{"compound": "bare TiN(100) surface", "system": "reaction MoCl5 → MoCl5* (between the inhibitors) at a full inhibitor layer of 1-hexyne (bound by BuCCH → C6H9* + ½ H2; 5.6 per nm²), 1.78 nm² periodic slab, gas held at 10 Pa", "method": "transition-state theory on optB88-vdW//r2SCAN+rVV10", "remark": "not checked against measurements; from a constrained structure, not a true saddle; other bonds change too; the adsorbed precursor is ionized, so this holds only at about one per cell; the inhibitors move aside, over an unknown barrier; the product can fall back, so it assumes a further step that takes 1 s; the top may be a constrained point on the way into the layer; with estimated vibrations", "log10 of the net rate per site in s⁻¹ at 250 °C, ignoring competing reactions": -1.5, "log10 of the net rate per site in s⁻¹ at 400 °C, ignoring competing reactions": -1.4, "log10 of the net rate per site in s⁻¹ at 550 °C, ignoring competing reactions": -2.3}
{"compound": "a-SiO2 with an OH site density of 4.1 sites/nm²", "system": "reaction O-H* + MoCl5 → O-MoCl4* + HCl at a full inhibitor layer of CF3COOH (bound by CF3COOH + OH* → C2O2F3* + H2O; 3.4 per nm²), 1.45 nm² periodic slab, gas held at 10 Pa", "method": "transition-state theory on rev-vdW-DF2//r2SCAN+rVV10", "remark": "not checked against measurements; a higher saddle may lie on the way; one patch of a glass that a learned potential made; the slab has a lower form; with estimated vibrations", "log10 of the net rate per site in s⁻¹ at 250 °C, ignoring competing reactions": -19.9, "log10 of the net rate per site in s⁻¹ at 400 °C, ignoring competing reactions": -15.6, "log10 of the net rate per site in s⁻¹ at 550 °C, ignoring competing reactions": -12.9}
{"compound": "bare (111) face of copper", "system": "reaction HfCpCl3 → Hf(C5H5)Cl2* + Cl* (HfCpCl3 = trichloro(cyclopentadienyl)hafnium), 0.88 nm² periodic slab, gas held at 10 Pa", "method": "transition-state theory on r2SCAN+rVV10", "remark": "this method missed its lab check on sticking probabilities; the product can fall back, so it assumes a further step that takes 1 s", "log10 of the net rate per site in s⁻¹ at 150 °C, ignoring competing reactions": 1.2, "log10 of the net rate per site in s⁻¹ at 250 °C, ignoring competing reactions": -1.6, "log10 of the net rate per site in s⁻¹ at 350 °C, ignoring competing reactions": -3.5, "log10 of the net rate per site in s⁻¹ at 450 °C, ignoring competing reactions": -4.9}
{"compound": "bare (0001) face of ruthenium", "system": "reaction [C4H6O]H* + RuO4 → [C4H6O]ORuO2(OH)* at a full inhibitor layer of butanal (bound by butanal → C4H7O* + ½ H2; 3.8 per nm²), 1.57 nm² periodic slab, gas held at 10 Pa", "method": "transition-state theory on optB88-vdW//r2SCAN+rVV10", "remark": "not checked against measurements; its electronic state is in doubt; the adsorbed precursor is ionized, so this holds only at about one per cell; with estimated vibrations", "log10 of the net rate per site in s⁻¹ at 150 °C, ignoring competing reactions": 4.2, "log10 of the net rate per site in s⁻¹ at 250 °C, ignoring competing reactions": 4.1, "log10 of the net rate per site in s⁻¹ at 350 °C, ignoring competing reactions": 3.4}
{"compound": "amorphous WO3 slab with a surface OH density of 4.1 per nm², modeling the native oxide on tungsten", "system": "reaction O-H* + RuO4 → O-RuO3(OH)*, 1.46 nm² periodic slab, gas held at 10 Pa", "method": "transition-state theory on optB88-vdW//r2SCAN+rVV10", "remark": "r2SCAN+rVV10 missed its lab check on sticking probabilities; a lower path may exist; one patch of a glass that a learned potential made; the product can fall back, so it assumes a further step that takes 1 s; the product isn't quite the equation's; with estimated vibrations", "log10 of the net rate per site in s⁻¹ at 150 °C, ignoring competing reactions": -15.7, "log10 of the net rate per site in s⁻¹ at 250 °C, ignoring competing reactions": -14.9, "log10 of the net rate per site in s⁻¹ at 350 °C, ignoring competing reactions": -14.4, "log10 of the net rate per site in s⁻¹ at 450 °C, ignoring competing reactions": -14.0}
{"compound": "OH-covered m-HfO2(-111) (terminal hydroxyls: 2.3 nm⁻², bridging hydroxyls: 2.3 nm⁻²)", "system": "reaction aniline → NHPh* + H* (by N-H scission), 1.31 nm² periodic slab, gas held at 10 Pa", "method": "transition-state theory on r2SCAN+rVV10", "remark": "this method missed its lab check on sticking probabilities; the adsorbed and transition states count from slightly different forms of the surface; the product can fall back, so it assumes a further step that takes 1 s; the reference surface relaxed to a lower form; the surface rearranged as it relaxed; with estimated vibrations", "log10 of the net rate per site in s⁻¹ at 150 °C, ignoring competing reactions": -7.6, "log10 of the net rate per site in s⁻¹ at 250 °C, ignoring competing reactions": -6.0, "log10 of the net rate per site in s⁻¹ at 350 °C, ignoring competing reactions": -6.0, "log10 of the net rate per site in s⁻¹ at 450 °C, ignoring competing reactions": -7.0}
{"compound": "bare W(110)", "system": "reaction HfCl4 → HfCl3* + Cl* at a full inhibitor layer of hexanethiol (bound by HexSH → C6H13S* + ½ H2; 6.1 per nm²), less one molecule per cell,, 1.48 nm² cell, gas at 10 Pa", "method": "transition-state theory on optB88-vdW//r2SCAN+rVV10", "remark": "not checked against measurements; from a constrained structure, not a true saddle; the inhibitors move aside, over an unknown barrier; the reference layer relaxed to a lower form; the top may be a constrained point on the way into the layer; with estimated vibrations", "log10 of the net rate per site in s⁻¹ at 150 °C, ignoring competing reactions": -14.3, "log10 of the net rate per site in s⁻¹ at 250 °C, ignoring competing reactions": -11.6, "log10 of the net rate per site in s⁻¹ at 350 °C, ignoring competing reactions": -10.3}
{"compound": "amorphous Si3N4 film surface with NH2 and NH site densities of 4.3 and 4.3 nm⁻², respectively", "system": "reaction AcOH → OAc* + H* (by O-H scission, opening one of the surface's Si-N bonds; AcOH = acetic acid), 1.16 nm² periodic slab, gas held at 10 Pa", "method": "transition-state theory on rev-vdW-DF2//r2SCAN+rVV10", "remark": "this method missed its lab check on sticking probabilities; its edge-sharing tetrahedra may be unusually reactive; one patch of a glass that a learned potential made; the product can fall back, so it assumes a further step that takes 1 s; the slab has a lower form; with estimated vibrations", "log10 of the net rate per site in s⁻¹ at 150 °C, ignoring competing reactions": -0.9, "log10 of the net rate per site in s⁻¹ at 250 °C, ignoring competing reactions": -3.4, "log10 of the net rate per site in s⁻¹ at 350 °C, ignoring competing reactions": -5.1, "log10 of the net rate per site in s⁻¹ at 450 °C, ignoring competing reactions": -6.3}
{"compound": "a-Al2O3 with an OH site density of 7.2 sites/nm²", "system": "reaction MoCl5 → MoCl4* + Cl* at a full inhibitor layer of butyl(dimethylamino)dimethylsilane (bound by SiMe2(nBu)(NMe2) + H* → SiC6H15* + C2H7N; 2.7 per nm²), less one molecule per cell,, 1.11 nm² periodic slab, gas held at 10 Pa", "method": "transition-state theory on HSE06-D3(BJ)//r2SCAN+rVV10", "remark": "not checked against measurements; an unconfirmed saddle; one patch of a glass that a learned potential made; the product can fall back, so it assumes a further step that takes 1 s; the reference layer relaxed to a lower form; the slab has a lower form; with estimated vibrations", "log10 of the net rate per site in s⁻¹ at 250 °C, ignoring competing reactions": -6.5, "log10 of the net rate per site in s⁻¹ at 400 °C, ignoring competing reactions": -8.2, "log10 of the net rate per site in s⁻¹ at 550 °C, ignoring competing reactions": -9.2}
{"compound": "bare (001) face of TiSi2 in the C54 structure (Strukturbericht notation)", "system": "reaction BuSH → SBu* + H* (by S-H scission; BuSH = butanethiol), 1.57 nm² periodic slab, gas held at 10 Pa", "method": "transition-state theory on r2SCAN+rVV10", "remark": "this method missed its lab check on sticking probabilities; assumes that the H is carried off; the slab has a lower form", "log10 of the net rate per site in s⁻¹ at 150 °C, ignoring competing reactions": 4.4, "log10 of the net rate per site in s⁻¹ at 250 °C, ignoring competing reactions": 4.4, "log10 of the net rate per site in s⁻¹ at 350 °C, ignoring competing reactions": 4.3, "log10 of the net rate per site in s⁻¹ at 450 °C, ignoring competing reactions": 4.3}
{"compound": "bare (110) face of molybdenum", "system": "reaction Ru(tmm)(CO)3 → Ru(tmm)(CO)2* + CO* (Ru(tmm)(CO)3 = tricarbonyl(trimethylenemethane)ruthenium) at a full inhibitor layer of butanal (bound by butanal → C4H7O* + ½ H2; 5.9 per nm²), less one molecule per cell,, 1.54 nm² periodic slab, gas held at 10 Pa", "method": "transition-state theory on rev-vdW-DF2//r2SCAN+rVV10", "remark": "not checked against measurements; a spectator ligand has slipped on or left its metal; from a constrained structure, not a true saddle; the inhibitors move aside, over an unknown barrier; the top may be a constrained point on the way into the layer; with estimated vibrations", "log10 of the net rate per site in s⁻¹ at 150 °C, ignoring competing reactions": -25.0, "log10 of the net rate per site in s⁻¹ at 250 °C, ignoring competing reactions": -20.8, "log10 of the net rate per site in s⁻¹ at 350 °C, ignoring competing reactions": -18.1}
{"compound": "a-TiO2 with an OH site density of 4.1 sites/nm²", "system": "reaction O-H* + Ru(EtCp)2 → O-Ru(EtCp)* + EtCpH (Ru(EtCp)2 = bis(ethylcyclopentadienyl)ruthenium) at a full inhibitor layer of acetic acid (bound by AcOH + OH* → C2H3O2* + H2O; 4.1 per nm²), less one molecule per cell,, 1.46 nm² periodic slab, gas held at 10 Pa", "method": "transition-state theory on r2SCAN+rVV10", "remark": "not checked against measurements; an unconfirmed saddle; one patch of a glass that a learned potential made; the separated products may be too high; with estimated vibrations", "log10 of the net rate per site in s⁻¹ at 150 °C, ignoring competing reactions": -14.8, "log10 of the net rate per site in s⁻¹ at 250 °C, ignoring competing reactions": -12.7, "log10 of the net rate per site in s⁻¹ at 350 °C, ignoring competing reactions": -10.7}